First-principles data

r²SCAN+rVV10//rev-vdW-DF2 predicts that OH(ads) → H(ads) + O(ads) on Rh(111) with 9.9 O atoms per nm² preadsorbed (slab cell with a surface area of 1.01 nm²) (remark: the same calculation in rev-vdW-DF2 missed its lab check on clean surfaces' barriers; the layer rearranges into a higher form than its reference, and a lower one may exist; the search may have missed a lower arrangement of the layer; the slab's lower magnetic state isn't used) has an E_a from the adsorbed reactant of 1.41 eV and a transition-state energy relative to that on the clean surface, both referenced to the gas phase of 1.11 eV.
RPBE//rev-vdW-DF2 gives the elementary step CH3NH2* → CH2NH2* + H* at the Al/Ir-terminated (110) surface of IrAl an E_a from the adsorbed reactant of 1.02 eV and an E_TS − E(gas-phase reactant) of 0.51 eV.
rev-vdW-DF2 gives the reaction WHCp2* → WH(Cp)* + (Cp)* on W(110) (remark: this method missed its lab check) an E_a from the adsorbed reactant of 0.19 eV.
optB88-vdW//rev-vdW-DF2 gives the reaction Al(CH3)2(Cp)* → Al(CH3)(Cp)* + CH3* on Al-terminated θ-CuAl2(001) (remark: the same calculation in rev-vdW-DF2 missed its lab check) an E_a from the adsorbed reactant of 0.07 eV and an E_TS − E(gas-phase reactant) of -0.94 eV.
r²SCAN+rVV10//rev-vdW-DF2 predicts that the reaction Ru(EtCp)(dmpd)* → Ru(CH3C(CH)CHC(CH2)CH3)(EtCp)* + H* on Ru(0001) precovered with 5.0 H per nm² (1.59 nm² cell, dmpd: 2,4-dimethylpentadienyl) (remark: the same calculation in rev-vdW-DF2 missed its lab check on clean surfaces' barriers; the search may have missed a lower arrangement of the layer) has an E_a from the adsorbed reactant of 0.35 eV and a transition-state energy relative to that on the clean surface, both referenced to the gas phase of 0.14 eV.
RPBE//rev-vdW-DF2 predicts that the bond scission of adsorbed CH2CH(O)CHC that gives CHCH(O)CHC* and H* on iridium (111) has an E_a from the adsorbed reactant of 0.84 eV.
r²SCAN+rVV10//rev-vdW-DF2 gives SiHCl3* dissociation to SiHCl2* + Cl* on Si-terminated IrSi(011) (cell axes ordered b < a < c) (remark: the same calculation in rev-vdW-DF2 missed its lab check; the path may rise further; only an estimate, as no saddle converged) an E_a from the adsorbed reactant of 0.10 eV and an E_TS − E(gas-phase reactant) of -0.44 eV.
optB88-vdW//rev-vdW-DF2 predicts that the elementary step SiClN(CH3)2* + * → SiN(CH3)2* + Cl* on tetragonal WSi2(112) with Si termination (remark: the same calculation in rev-vdW-DF2 missed its lab check) has an E_a from the adsorbed reactant of 0.44 eV.
optB88-vdW//rev-vdW-DF2 predicts that Mo(H2O)N_ads → MoN_ads + H2O_ads on Mo2N(001) (β phase, Mo/N surface termination) (remark: the same calculation in rev-vdW-DF2 missed its lab check) has an E_a from the adsorbed reactant of 0.55 eV.
rev-vdW-DF2 predicts that iodine loss from adsorbed SiI2CH2CHCH2 (SiI2CH2CHCH2* → SiICH2CHCH2* + I*) on the Ni/Si-terminated NiSi(010) slab with bulk axes b < a < c (remark: this method missed its lab check) has an E_a from the adsorbed reactant of 0.19 eV.
RPBE//rev-vdW-DF2 predicts that the elementary step CH3CH(CH3)NCCH* → CH3C(CH3)NCCH* + H* at the Co/Si-terminated (100) surface of CoSi has an E_a from the adsorbed reactant of 1.20 eV.
RPBE//rev-vdW-DF2 gives the reaction Ti(NH2)F2* → Ti(NH2)F* + F* on N/Ti-terminated TiN(100) an E_a from the adsorbed reactant of 1.40 eV.
r²SCAN+rVV10//rev-vdW-DF2 gives Cl–H bond scission in HCl* to give Cl* and H* on Si-terminated tetragonal MoSi2(112) in the presence of 9.7 preadsorbed F per nm² (slab cell with a surface area of 1.24 nm²) (remark: the same calculation in rev-vdW-DF2 missed its lab check on clean surfaces' barriers; the surface itself rearranges; may include a further rebuilding of the surface) an E_a from the adsorbed reactant of 0.60 eV and a transition-state energy relative to that on the clean surface, both referenced to the gas phase of 0.31 eV.
optB88-vdW//rev-vdW-DF2 predicts that the reaction Al(CH3CH(CH2)CH3)(iPr-amd)* → Al(iPr-amd)* + CH3CH(CH2)CH3* on Al/Ni-terminated NiAl(110) (iPr-amd: N,N'-diisopropylacetamidinate) (remark: the same calculation in rev-vdW-DF2 missed its lab check) has an E_a from the adsorbed reactant of 0.74 eV.
rev-vdW-DF2 gives the reaction CCHC(C)O* → CCC(C)O* + H* on Mo(110) (remark: this method missed its lab check) an E_a from the adsorbed reactant of 1.00 eV.
rev-vdW-DF2 predicts that the formation of AlH* and N(CH3)3* from AlH(N(CH3)3)* on the (111)-oriented Ni surface (remark: this method missed its lab check; only an estimate, as no saddle converged; further bonds break past the saddle) has an E_a from the adsorbed reactant of 1.23 eV.